[HSE06] O vacancy close to the Al₀.₂₅Ga₀.₇₅N(0001)/Al₂O₃ interface, N-face (0001̄) Al₀.₂₅Ga₀.₇₅N/a-Al₂O₃ interface 2, site 3.2 Å into the Al₂O₃, bonded to 3 Al (remark: one site in one model; this method missed its lab check): Fermi contact coupling of 27Al at the atom carrying the most spin, charge state +1 = 770.3 MHz